Calculated properties

TiBrCl (space group R3m)
functional: HSE06+D3
remark: the magnetic order is undecided
net spin moment: 0.0 μ_B/atom

GeAsS3F (space group C2/m)
functional: HSE06+D3
net spin moment: 0.0 μ_B/atom

Ta3O (space group C2/m)
functional: r2SCAN meta-GGA
net spin moment: 0.0 μ_B/atom

GdY2Sc3O6(O2)3 (space group P1)
functional: r2SCAN meta-GGA
remark: the magnetic order is undecided
net spin moment: 0.4 μ_B/atom

Ba2Y2(CN2)5 (space group C2/m)
functional: r2SCAN meta-GGA
net spin moment: 0.0 μ_B/atom

CuC12As4N12F31 (space group P1)
functional: HSE06+D3
net spin moment: 0.0 μ_B/atom

Ra3Pb6Te2Se7 (space group P-31m)
functional: r2SCAN+rVV10
net spin moment: 0.0 μ_B/atom

Ca3CdO4 (space group I4/mmm)
functional: r2SCAN+rVV10
net spin moment: 0.0 μ_B/atom

Zn4InAl5S12 (space group P1)
functional: HSE06 hybrid DFT
net spin moment: 0.0 μ_B/atom

Li2Si7As6 (space group C2/m)
functional: r2SCAN+rVV10
net spin moment: 0.0 μ_B/atom

Be4PoSe3 (space group P3m1)
functional: r2SCAN+rVV10
net spin moment: 0.0 μ_B/atom

Rb2NiTeO6 (space group P-3m1)
functional: B3LYP
net spin moment: 0.0 μ_B/atom